{"compound": "Dy2BaS4", "space_group": "Pnma, orthorhombic", "system": "(001) slab, terminated by S over BaS", "method": "r2SCAN+rVV10", "surface energy σ [J/m^2]": 0.84}
{"compound": "HgMg2Se3", "space_group": "Cc, monoclinic", "system": "(010) slab, terminated by MgHgSe2 over Mg2Se2", "method": "r2SCAN+rVV10", "surface energy σ [J/m^2]": 0.48}
{"compound": "La2Fe2I", "space_group": "P63/mmc", "system": "(10-13) surface, ending in I over LaFe", "method": "r2SCAN+rVV10", "surface energy σ [J/m^2]": 1.05}
{"compound": "LuGa2", "space_group": "Imma", "system": "(001) surface, ending in 2 Ga over Lu", "method": "r²SCAN", "surface energy σ [J/m^2]": 1.29}
{"compound": "In2Se5", "space_group": "I4/m, tetragonal", "system": "(110) slab, terminated by a half-occupied layer of Se over Se and In2Se2", "method": "r2SCAN+rVV10", "surface energy σ [J/m^2]": 0.31}
{"compound": "K2SrNb6Cl18", "space_group": "R-3", "system": "(01-12) surface, ending in K over 2 Cl", "method": "r²SCAN", "surface energy σ [J/m^2]": 0.23}
{"compound": "Sc5Ge3S", "space_group": "P63/mcm, hexagonal", "system": "(0001) slab, terminated by a half-occupied layer of Sc2S over Sc3Ge3", "method": "r²SCAN", "surface energy σ [J/m^2]": 1.30}
{"compound": "LaAu2F8", "space_group": "I422", "system": "(001) surface, ending in half a plane of Au over 4 F", "method": "r²SCAN", "surface energy σ [J/m^2]": 0.37}
{"compound": "SnMn3N antiperovskite", "system": "(110) slab, terminated by a half-occupied layer of Mn over MnSnN", "method": "r²SCAN", "surface energy σ [J/m^2]": 1.18}
{"compound": "dibismuth triselenide", "space_group": "P21/m, monoclinic", "system": "(101) slab, terminated by Bi2Se3 over Bi2Se3", "method": "r2SCAN+rVV10", "surface energy σ [J/m^2]": 0.39}
{"compound": "alpha-cobalt(II) metavanadate", "system": "(010) slab, terminated by a half-occupied layer of CoV2O6 over CoV2O6", "method": "r2SCAN+U", "surface energy σ [J/m^2]": 0.85}
{"compound": "mercury hydroxyfluoride", "space_group": "P212121, orthorhombic", "system": "(010) slab, terminated by OF over Hg2H2", "method": "r²SCAN", "surface energy σ [J/m^2]": 0.22}
{"compound": "NbTi3N4", "space_group": "Pm-3m, cubic", "system": "(110) slab, terminated by a half-occupied layer of Ti2N2 over TiNbN2", "method": "r²SCAN", "surface energy σ [J/m^2]": 2.18}
{"compound": "trigonal trimagnesium dibismuthide", "system": "(0001) slab, terminated by a half-occupied layer of Mg over Bi", "method": "r2SCAN+rVV10", "surface energy σ [J/m^2]": 0.45}
{"compound": "Ca3Cu2O4Br2", "space_group": "I4/mmm", "system": "(001) surface, ending in Br over Ca", "method": "r2SCAN+rVV10", "surface energy σ [J/m^2]": 0.15}
{"compound": "Sn5MgTe6", "space_group": "C2/m, monoclinic", "system": "(10-1) slab, terminated by Te over MgSn5Te4", "method": "r2SCAN+rVV10", "surface energy σ [J/m^2]": 0.34}